Al2Cu3Ag (space group No. 65) / r²SCAN / energy of formation -0.12 eV/atom
InAu2Ca (space group No. 225) / GGA-PBEsol / energy of formation -0.59 eV/atom
SnGeN2 (space group P63/mmc) / DFT-LDA (remark: doubtful: it includes the strain energy of another functional's geometry) / energy of formation 0.16 eV/atom
Pb2Fe (space group No. 136) / DFT-LDA (remark: not the ground state; doubtful: it includes the strain energy of another functional's geometry) / energy of formation 0.51 eV/atom
NbZrHf2N4 (space group No. 156) / AM05 (remark: doubtful: it includes the strain energy of another functional's geometry) / energy of formation -1.62 eV/atom
SnSi4C (space group No. 44) / r²SCAN / energy of formation 0.36 eV/atom
Po3TeCl4 (space group No. 8) / PET-MAD-S 1.6+D3(BJ) (machine-learned potential) / energy of formation -0.54 eV/atom
Co4NiTi (space group No. 216) / r²SCAN+rVV10 (remark: doubtful) / energy of formation -0.10 eV/atom
K2TeO4 (space group No. 121) / SCAN+rVV10 / energy of formation -1.51 eV/atom
Ni2Co3Ru (space group No. 156) / PET-OMat-S (machine-learned potential) / energy of formation 0.09 eV/atom
BiCaAu (space group No. 216) / GGA-PBEsol / energy of formation -0.74 eV/atom
MoRh2 (space group Cmcm) / r²SCAN+rVV10 / energy of formation -0.25 eV/atom